Calculated properties

CoPt2NiSi2 (R3m), at 20 GPa
functional: rev-vdW-DF2
mean density of states in a window of roughly ±0.2 eV centred on E_F: 0.285 states/eV per atom

Ga2NSb (P-4m2, #115)
functional: PBEsol
mass density: 6.107 g/cm^3
mean nearest-neighbour (NN) spacing: 2.190 Å
length of lattice vector a: 3.623 Å
lattice constant c: 5.699 Å
⟨d_NN⟩ (N site, 4-fold coordination): 2.044 Å

Ge3Si2C (P3m1, #156)
functional: GFN1-xTB (tight binding)
elastic constant C33: 166.5 GPa
elastic constant C44: 31.15 GPa

Pb4SnS3Se2 (I4mm), -0.5% uniaxial strain along [100]
functional: PET-OMat-S (machine-learned potential)
strain energy per atom: 0.084 meV/atom
uniaxial normal stress (compression negative): -0.209 GPa

TlGaBi2 (P3m1)
functional: PBE
mean density of states in a window of roughly ±0.2 eV centred on E_F: 0.220 states/eV per atom

TiTaAl2 (I4/mmm, #139)
functional: PET-OMat-S (machine-learned potential)
Hill-averaged shear modulus G_H: 71.11 GPa
isotropic Young's modulus in the Voigt–Reuss–Hill (VRH) scheme: 181.8 GPa
elastic constant C11: 180.0 GPa
elastic constant C12: 129.9 GPa
elastic constant C13: 103.9 GPa
elastic constant C33: 196.0 GPa

ordered Ga0.5Al0.5As (P3m1, #156), (0001) biaxial strain, ε = -1.5%
functional: r²SCAN+rVV10
computed E_gap: 1.28 eV

LiGaO2 (P41212), on the lattice of LiAlO2
functional: mBJ
m_e*: 0.52 m0